Computed values

YCuSe2 [P2/m] was studied in r2SCAN shifted to the HSE06 gap, where its refractive index at 21° from [001] at a wavelength of 589 nm equals 3.18, its refractive index n_b at 589 nm equals 3.36 and its principal refractive index at 589 nm (19° from a) equals 3.45.
CsHgPd2F8 [P-1] was studied in r2SCAN shifted to the HSE06 gap, where its refractive index at 8° from [001] at a wavelength of 589 nm equals 1.19, its principal refractive index at 589 nm (36° from a) equals 1.71 and its n(589 nm) at 43° from the b axis equals 1.86.
Within r2SCAN shifted to the HSE06 gap, Sc6SeO12 [R-3] is found to have a refractive index perpendicular to the c axis at 589 nm of 2.08 and a real part of the refractive index for E ∥ c at 589 nm of 2.05.
HgInAlTe2Se2 [P1] was studied in r2SCAN+rVV10 shifted to the HSE06 gap, where its refractive index at 63° from [001] at a wavelength of 589 nm equals 3.23, its principal refractive index at 589 nm (21° from a) equals 3.34 and its n(589 nm) at 20° from the b axis equals 3.39.
Within r2SCAN+rVV10 shifted to the HSE06 gap, C4H10N4O6 [P21/c] is found to have a refractive index at 31° from [001] at a wavelength of 589 nm of 1.46, a principal refractive index at 589 nm (36° from a) of 1.68 and a refractive index n_b at 589 nm of 1.73.
Within r2SCAN+rVV10 shifted to the HSE06 gap, KMg4Sb3 [P4/mmm] is found to have a refractive index perpendicular to the c axis at 589 nm of 3.38 and a real part of the refractive index for E ∥ c at 589 nm of 3.62.
RbLuSe2 [P63/mmc] was studied in r2SCAN+rVV10 shifted to the HSE06 gap, where its refractive index perpendicular to the c axis at 589 nm equals 2.46 and its real part of the refractive index for E ∥ c at 589 nm equals 2.34.
GaIBr [P1] was studied in r2SCAN+rVV10 shifted to the HSE06 gap, where its n(589 nm) at 49° from the b axis equals 2.11, its principal refractive index at 589 nm (45° from a) equals 2.24 and its refractive index at 589 nm for light polarized in a second direction, also 45° from a equals 2.28.
Ca2InSbO6 [C2/m] was studied in r2SCAN shifted to the HSE06 gap, where its refractive index n_b at 589 nm equals 1.93, its refractive index at 589 nm nearly parallel to a* equals 1.94 and its refractive index at 4° from [001] at a wavelength of 589 nm equals 1.96.
Sn4SiSe6 [Cc] was studied in r2SCAN+rVV10 shifted to the HSE06 gap, where its principal refractive index at 589 nm (18° from a) equals 4.06, its refractive index n_b at 589 nm equals 3.52 and its refractive index at 51° from [001] at a wavelength of 589 nm equals 3.87.
MgP [P42/mnm] was studied in r2SCAN shifted to the HSE06 gap, where its refractive index perpendicular to the c axis at 589 nm equals 2.99 and its real part of the refractive index for E ∥ c at 589 nm equals 2.86.
Within r2SCAN shifted to the HSE06 gap, Na2Ca3PaS6 [C2/m] is found to have a refractive index n_b at 589 nm of 2.18, a refractive index at 589 nm nearly parallel to a* of 2.19 and a refractive index at 5° from [001] at a wavelength of 589 nm of 2.23.
Within r2SCAN shifted to the HSE06 gap, RbBi(SO4)2 [R-3] is found to have a refractive index perpendicular to the c axis at 589 nm of 1.74 and a real part of the refractive index for E ∥ c at 589 nm of 1.76.
Within r2SCAN shifted to the HSE06 gap, Ba2La2Cu2Ti2O11 [P4/mmm] is found to have a refractive index perpendicular to the c axis at 589 nm of 2.47 and a real part of the refractive index for E ∥ c at 589 nm of 2.17.
Within r2SCAN+rVV10 shifted to the HSE06 gap, C4H6PtS6 [P21/c] is found to have a refractive index at 18° from [001] at a wavelength of 589 nm of 1.99, a principal refractive index at 589 nm (41° from a) of 2.64 and a refractive index n_b at 589 nm of 2.91.
Within r2SCAN+rVV10 shifted to the HSE06 gap, C5H5Br3GaN [P21/c] is found to have a refractive index at 14° from [001] at a wavelength of 589 nm of 1.69, a refractive index n_b at 589 nm of 1.80 and a principal refractive index at 589 nm (41° from a) of 1.87.
Li5MnO4 [P-1] was studied in r2SCAN+U shifted to the HSE06 gap, where its principal refractive index at 589 nm (38° from a) equals 1.73, its refractive index at 46° from [001] at a wavelength of 589 nm equals 1.90 and its n(589 nm) at 35° from the b axis equals 1.91.
Na2ZrI6 [R-3] was studied in r2SCAN shifted to the HSE06 gap + SOC, where its refractive index perpendicular to the c axis at 589 nm equals 2.39 and its real part of the refractive index for E ∥ c at 589 nm equals 2.45.
Within r2SCAN+rVV10 shifted to the HSE06 gap, Rb2KNpS4 [P2/m] is found to have a principal refractive index at 589 nm (51° from a) of 2.27, a refractive index at 32° from [001] at a wavelength of 589 nm of 2.89 and a refractive index n_b at 589 nm of 4.88.
Within r2SCAN+rVV10 shifted to the HSE06 gap, Sr8AuP5 [I-4] is found to have a refractive index perpendicular to the c axis at 589 nm of 3.87 and a real part of the refractive index for E ∥ c at 589 nm of 3.49.
Within r2SCAN shifted to the HSE06 gap, BiMgPuO6 [P-31c] is found to have a refractive index perpendicular to the c axis at 589 nm of 2.80 and a real part of the refractive index for E ∥ c at 589 nm of 2.97.
KLaGeSe4 [P21] was studied in r2SCAN+rVV10 shifted to the HSE06 gap, where its refractive index approximately perpendicular to (001) at a wavelength of 589 nm equals 2.45, its principal refractive index at 589 nm (4° from a) equals 2.60 and its refractive index n_b at 589 nm equals 2.61.
YBi2S4Cl [C2/m] was studied in r2SCAN+rVV10 shifted to the HSE06 gap, where its principal refractive index at 589 nm (7° from a) equals 2.99, its refractive index approximately perpendicular to (001) at a wavelength of 589 nm equals 3.16 and its refractive index n_b at 589 nm equals 3.16.
Within r2SCAN shifted to the HSE06 gap, kröhnkite (Na2Cu(SO4)2·2H2O) is found to have a principal refractive index at 589 nm (24° from a) of 1.55, a refractive index n_b at 589 nm of 1.58 and a refractive index at 43° from [001] at a wavelength of 589 nm of 1.62. Experiment gives it a refractive index of 1.578 (kroehnkite, at 589 nm, single listed value).
Rb2Tl2Se2S [C2/m] was studied in r2SCAN+rVV10 shifted to the HSE06 gap, where its principal refractive index at 589 nm (53° from a) equals 0.02, its refractive index at 22° from [001] at a wavelength of 589 nm equals 2.52 and its refractive index n_b at 589 nm equals 3.38.
Within r2SCAN+rVV10 shifted to the HSE06 gap, RhPS4 [P-1] is found to have a n(589 nm) at 40° from the b axis of 2.49, a refractive index at 44° from [001] at a wavelength of 589 nm of 3.32 and a refractive index at 589 nm nearly parallel to a* of 3.51.
Na3U2VSe6 [C2/m] was studied in r2SCAN shifted to the HSE06 gap, where its refractive index n_b at 589 nm equals 2.00, its refractive index approximately perpendicular to (001) at a wavelength of 589 nm equals 2.47 and its principal refractive index at 589 nm (6° from a) equals 2.73.
Within r2SCAN+rVV10 shifted to the HSE06 gap, C12H12Cl4CuN2 [P-1] is found to have a principal refractive index at 589 nm (32° from a) of 1.65, a refractive index at 24° from [001] at a wavelength of 589 nm of 2.04 and a n(589 nm) at 28° from the b axis of 2.39.
Within r2SCAN shifted to the HSE06 gap, K2ReN3 [Cmcm] is found to have a RI at 589 nm (along a) of 2.27, a refractive index n_b at 589 nm of 2.41 and a real part of the refractive index for E ∥ c at 589 nm of 2.90.
Within r2SCAN+rVV10 shifted to the HSE06 gap, Ba2SrThSe7 [Imm2] is found to have a RI at 589 nm (along a) of 2.75, a refractive index n_b at 589 nm of 2.65 and a real part of the refractive index for E ∥ c at 589 nm of 2.64.
BaCaLaBiO6 [P-1] was studied in r2SCAN shifted to the HSE06 gap, where its n(589 nm) at 50° from the b axis equals 2.06, its refractive index at 24° from [001] at a wavelength of 589 nm equals 2.07 and its principal refractive index at 589 nm (44° from a) equals 2.11.
Within r2SCAN shifted to the HSE06 gap, ScNb3(PO4)6 [R3] is found to have a refractive index perpendicular to the c axis at 589 nm of 1.83 and a real part of the refractive index for E ∥ c at 589 nm of 1.81.